Calculated properties

Compound & Symmetry & Case & Theory & Result \\
\hline
(010) LiAuP$_{2}$ surface & C2/m, #12 & 4.8 Å film & PBEsol & conduction band minimum below the vacuum level 3.6 eV \\
Sr$_{2}$Ag$_{3}$AlSn$_{4}$ & C222, #21 & Eu-on-Sr substitution, 1 in 6 & PBEsol & DOS within ~0.4 eV of E$_{F}$ 0.477 states/eV per atom; spin polarisation near the Fermi level 44.59 %; total magnetic moment per cell 6.897 Bohr magnetons; highest spin magnetic moment among all atomic sites 6.867 Bohr magnetons \\